{"formula": "beta-Ga₂O₃", "case": "molybdenum replacing gallium, 0 charge state, spin-3/2, at the Ga site with 6 O neighbors at an average distance of 2.00 Å, near-Cs symmetry", "xc": "PBEsol on HSE06 geometries", "total net spin on gallium atoms [electrons]": 0.12, "total net spin on molybdenum atoms [electrons]": 2.31, "total net spin on oxygen atoms [electrons]": 0.58}
{"formula": "2H-MoS2 (P63/mmc) with O on 6.25% of the S sites (2.3×10²¹ cm⁻³)", "case": "bulk layered crystal, periodic array of neutral dopants, at the undoped r2SCAN+rVV10 lattice, no spin-orbit coupling", "xc": "r2SCAN on r2SCAN+rVV10 geometries", "remark": "not checked against measurements", "change in energy on doping of the lowest level arising from the conduction band edge splitting [eV]": 0.047, "spectral weight of the lowest level of the split conduction band edge [%]": 69, "change in energy on doping of the second-lowest level arising from the conduction band edge splitting [eV]": 0.188, "CB-edge spectral weight in the 2nd-lowest split level [%]": 24}
{"formula": "rocksalt-structured Al₀.₆₇Sc₀.₃₃N with 4.17% of its cation sites taken by Zn and 4.17% by Si", "case": "no applied stress, one SQS realization with cell contents Al₂₈Sc₁₆Si₂Zn₂N₄₈", "xc": "r2SCAN+rVV10", "remark": "not checked against measurements", "a-axis lattice constant [Å]": 4.218}
{"formula": "α-cristobalite SiO₂(101) with a single-silanol density of 4.9 nm⁻²", "case": "band of the skeletal bend at C bonded to three C and Ru (mixed with the skeletal bend at Ru bonded to five C and two O; the 4th highest in wavenumber of 4 such; one mode per cell) at the reacting site after the step O-H* + Ru(EtCp)(dmpd) → O-Ru(dmpd)* + EtCpH (dmpd = 2,4-dimethylpentadienyl), 1.6 nm² supercell", "xc": "rev-vdW-DF2", "remark": "not checked against measurements; the product may have lower forms", "absolute IR intensity A per cell (E-field perpendicular to the surface) [km/mol]": 0.0}